| Formula | Symmetry | Case | Theory | Remark | Result |
|---|---|---|---|---|---|
| splitting of Al(CH₃)₃* into Al(CH₃)₂* and CH₃* on the aluminum-terminated (110) face of Al₃Ti already carrying 17.9 adsorbed titanium atoms per square nanometer | - | slab area 1.4 × 10⁻¹⁴ cm² per cell | harmonic transition-state theory on RPBE//rev-vdW-DF2 | the surface itself rearranges; the program warned about an electronic state; an adsorbed state may be short-lived; it may split as it lands; no saddle was found on the path | log10 of the forward rate coefficient in s⁻¹ at 200 °C 11.5; log10 of the forward rate coefficient in s⁻¹ at 300 °C 11.8; log10 of the forward rate coefficient in s⁻¹ at 400 °C 12.0 |
| Nb₂N | #162 | lithium impurity atoms dissolved, Δμ_i ≤ 0 and vacancy E_f ≥ 0 as the only bounds on the rich limits, no limits from other compounds | RPBE on r2SCAN geometries | not checked against measurements | activation energy for interstitial diffusion at equilibrium under Nb-rich conditions, referenced to the most stable site 3.90 eV; activation energy for interstitial diffusion at equilibrium under N-rich conditions, referenced to the most stable site 5.12 eV |
| non-crystalline In–Ga–Zn oxide with [In]:[Ga]:[Zn] = 1:3:6 | - | O atom (bonded to 1 Ga and 3 Zn at 1.90 to 2.12 Å), quenched structure 7, no defects | LAK on r2SCAN geometries | such values missed their lab check; a learned potential made the glass | ¹⁷O quadrupolar coupling constant C_Q 1.22 MHz |
| the aqueous cleavage of the Si-O bond of SiF3-OSO2OH (a cluster model of SiO2 in sulfuric acid) by water (helped by H3PO4) | - | 3 further explicit waters, etchant at 1 mol/L, associative path | B3LYP-D4/C-PCM | this method missed its lab check; a lower path may exist | Gibbs free energy increase at 25 °C between the two points that define the ωB97M-V barrier 26.2 kJ/mol |
| hydrolysis of the Si–N bond in the silicon nitride cluster model SiF₃-NHSiH₃ by water in aqueous solution | - | no further explicit waters, etchant at 1 mol/L, associative path | LC-ωPBE-D3(BJ)/SMD//B3LYP-D4 | this method missed its lab check | Gibbs free energy of the reactant complex relative to the separated reactants at 25 °C 18.6 kJ/mol; G(TS1) − G(separated reactants) for Si–O bond formation with H transfer at 25 °C 101.5 kJ/mol; relative Gibbs energy of the intermediate adduct (25 °C, separated reactants taken as zero) -25.7 kJ/mol; Gibbs energy of the Si–N cleavage transition state (TS2) at 25 °C measured from the reactants at infinite separation -0.8 kJ/mol; Gibbs energy ΔG of the post-reactive complex relative to the reactants at infinite separation (25 °C) -16.6 kJ/mol |
| O interstitial at SiO₂/4H-SiC interfaces on the two polar faces | - | 0.4 Å into the amorphous SiO2 from interface 2, the C face, (000-1), of 4H-SiC against SiO2, bonded to 1 C + 1 Si at charge +1, bonded to 3 Si at charge -2 | HSE06 | one site in one model | net spin moment, q = -1 1 Bohr magnetons; d_min of the O atom (bond to Si, q = -1) 1.611 Å; Q(O) from IAO analysis, charge state -1 -0.92 e; largest atomic Hirshfeld spin population, on C, charge state -1 0.57 Bohr magnetons |
| alpha-AlF₃ | - | erbium atom occupying an aluminum lattice site, Δμ_Er = 0 eV, Δμ_Al = 0 eV, relative to the elemental phases | r2SCAN with HSE06 band edges + a polaron self-interaction correction | not converged with the cell's size; the guest's 4f shell is frozen; not checked against measurements | E_form at the VBM (q = +1) -2.57 eV |
| palladium at the coincidence-lattice interface of rhodium (111) with the (0001) face of β-phase Si₃N₄ | - | solute coverage 1 atom per 1.56 nm², 25:3 coincidence cell, 30° rotation, Si₃N₄ strained 2% and 2% | r2SCAN | not checked against measurements; an idealized interface, with no sites tried inside the Si3N4; the host has moments that may be an artifact; the fracture surfaces are metastable | free-surface segregation energy of a solute from a substitutional site in bulk Rh to the Rh fracture surface (negative if bound) -0.45 eV |
| cleavage of the Ge-Ge linkage in the Ge cluster model GeH(GeH₃)(OH)-GeH₃ by aqueous F⁻ together with NH₄⁺ | - | 3 more waters included explicitly, 1 mol dm⁻³ etchant with its components already associated, proceeds directly with no adduct | ωB97M-V/SMD//B3LYP-D4 | this method missed its lab check | E_elec(RC) rel. to isolated reactants -45.2 kJ/mol; electronic energy of the first transition state relative to the separated reactants (Ge-F forms and Ge-Ge breaks) 49.4 kJ/mol; electronic energy of the first intermediate relative to the separated reactants (with the bond broken and a new group on the center) 46.6 kJ/mol; electronic energy of the second intermediate (bond cleaved, new group on the central atom) relative to the separated reactants 52.3 kJ/mol; ΔE_el of the H-transfer transition state TS3 vs. separated reactants 78.0 kJ/mol; electronic energy of the product complex relative to the isolated reactants -12.8 kJ/mol |
| AbC AcB-stacked antiparallel heterobilayer of MgCl₂ on ZrS₂ | - | stacking notation starts at the bottom, capitals mark anions, common in-plane lattice imposed on the layers | HSE06-D3(BJ) on r2SCAN+rVV10 geometries | not checked against measurements | potential step ΔV (upper minus lower vacuum) 54.8 mV |
| F at the coincidence interface of Al(111) with Ti-terminated TiN(111) | - | substituting on the most open Al site, one solute atom per 0.90 nm², matched at 13:12 surface cells, rotated by 16.1°, TiN strained by -1.7% and -1.7% | r2SCAN | not checked against measurements; an idealized interface, with no sites tried inside the TiN; the solute relaxes over 1 Å off that site | segregation energy from its most stable form, off the lattice sites beside an empty Al site, in bulk Al (negative if bound) -0.21 eV |
| HfO₂:(Mg,Nb) in the polar Pca2₁ phase, on 6.25% and 12.5% of cation sites respectively | - | zero pressure, single Hf₂₆Nb₄Mg₂O₆₄ SQS realization, uniform (no nucleation or domain walls) switching through the tetragonal phase | r2SCAN+rVV10 | the tetragonal structure is distorted | volume per cation site (TS) 33.06 Å^3; calculated energy band gap (at the transition state) 3.4 eV |
| Hf | P63/mmc | dissolved In | PBEsol on r2SCAN geometries | the same calculation in r2SCAN missed its lab check on differences between solutes | equilibrium E_a for diffusion via vacancies, from the ground-state site 3.24 eV |
| hydroxylated (001) surface of monoclinic ZrO₂ with 7.5 bridging OH groups per nm² | - | band of the bend of OH bonded to Mo and two Zr (mixed with the bend of OH bonded to two Zr; the higher in wavenumber of 2 such; one mode per cell) at the reacting site after the step O-H* + MoO2Cl2 → O-MoO2Cl* + HCl, computational cell 1.1 nm² in area | PBEsol | such values missed their lab check in r2SCAN+rVV10; the product may have lower forms | band position (harmonic approximation) 751 1/cm |
| a-GaZnO (Ga:Zn = 2:1) | - | O atom (bonded to 2 Ga and 1 Zn; 2.79 Å from the defect) at an O vacancy (charge +2; the missing O was bonded to 2 Ga and 1 Zn; nearest metals Zn at 1.9 Å, Ga at 1.9 Å, Ga at 3.0 Å, Zn at 3.3 Å and Ga at 3.5 Å) | r2SCAN | not checked against measurements; a learned potential made the glass; without the cell's charged background, about 0.2 eV higher per unit of positive charge; with the core hole its sign may differ | O 1s XPS binding energy shift (initial-state approximation) referenced to the mean of all O sites in the defect-free film 0.18 eV; O 1s BE shift (initial state only, same atom, defective minus pristine) 0.06 eV |
| perovskite BaTiO3 with 2 Ca for Ba and 2 Hf for Ti in 8 formula units | - | one quasi-random cell, stress-free, space group Cm | r2SCAN+rVV10 | not checked against measurements | average Hf–ligand bond length 2.062 Å; minimum first-shell bond length R_min of Hf 2.024 Å; effective coordination number (ECoN) of Hf 6; maximum displacement of hafnium atoms from their ideal sites 0.08 Å; maximum displacement of oxygen atoms from their ideal sites 0.11 Å |
| substitutionally Br-doped w-CdSe (P6₃mc), Br_Se at 2.78% site fraction of the Se sublattice, 4.9×10²⁰ cm⁻³ | - | non-SOC calculation, ordered array of charge-neutral dopants, undoped r2SCAN+rVV10 cell parameters | TASK on r2SCAN geometries | the same calculation in HSE06 missed its lab check | ε_F − ε_v 2.990 eV; doping-induced increase in optical bandgap 1.053 eV; optical effective mass of the conduction electrons 0.344 mₑ; unscreened plasma frequency 1.40 eV |
| the gas-phase reaction Y(OMe)3 + H2O → Y(OH)(OMe)2 + MeOH | - | - | PBE0-D3(BJ) | not checked against measurements; the saddle lies below the separated products; the reactants first form a complex; the barrier from the reactants' complex may be much higher | Eyring activation entropy of one step at 298 K and 1 bar, with separated reactants as reference -140 J/(mol K) |
| TiN(111) with a complete O layer at the next N layer's sites and H on 1/3 of the O | - | reaction O-H* + AlMe3 → O-AlMe2* + CH4 (first ligand exchange), slab model with a 0.93 nm² lateral cell | RPBE//r2SCAN+rVV10 | r2SCAN+rVV10 missed its lab check on barriers | activation barrier from the adsorbed state 0.23 eV; E_TS − E(separated reactants) -0.14 eV; reverse barrier height with respect to the products in their adsorbed state 0.94 eV |
| Si₃N₄ | #159 | α-Si₃N₄-type, uniaxial tension along [21̄1̄0], other stresses relaxed | HSE06 on r2SCAN geometries | on a coarse k-mesh that may miss the band edges | E_g at the highest stress reached with r2SCAN 2.86 eV |
| a-InGaO (In:Ga = 3:1) | - | O atom (neighbours Ga at 1.83 Å (which has 5 O), Ga at 1.99 Å (6 O), In at 2.14 Å (5 O), In at 2.36 Å (5 O); 2.85 Å from the defect) at an O vacancy (charge 0; the missing O was bonded to 4 In; nearest metals In at 1.7 Å, In at 2.3 Å, In at 2.6 Å, In at 2.7 Å and Ga at 2.9 Å) | r2SCAN | such values missed their lab check; a learned potential made the glass; it may ionize in a larger cell | ¹⁷O quadrupolar coupling constant C_Q 2.96 MHz; asymmetry parameter η of the electric field gradient tensor 0.29 |
| SH/H-terminated Ge(100)-(2×1) (one of each per dimer, all SH on the same side of the dimer row) | - | Ti atom (in Cl3Ti; bonded to 3 Cl, and to S of the surface) of the adsorbed product of the step S-H* + TiCl4 → S-TiCl3* + HCl, coverage 0.78 × 10¹⁴ cm⁻² | HSE06 ΔSCF on r2SCAN+rVV10 geometries | not checked against measurements; the product may have lower forms; less sure, as electrons probably drifted into a level that the hole pulls down; less sure for a transition metal in a compound | Ti 2p3/2 chemical shift referenced to the titanium atom bonded to 4 Cl in the free TiCl₄ molecule -3.12 eV |
| H–Si(110) (one H on each surface Si) | - | ordered monolayer of the alkene C6H12 (Si-H* + R-CH=CH2 → Si-CH2CH2R*, R = butyl), packing density 3.19 molecules/nm², 2 per supercell | r2SCAN+rVV10 on rev-vdW-DF2 geometries | this kind of calculation missed its lab check; such changes were mostly too negative | work function change upon coating (vacuum level shift, no band bending) -0.55 eV |
| CO adsorbed on bare Ru(10-10) | - | coverage 1.09 per nm², intact | r2SCAN+rVV10 | - | shortest bond from adsorbate C to surface Ru 1.87 Å; largest change in C-O bond length on adsorption 0.027 Å |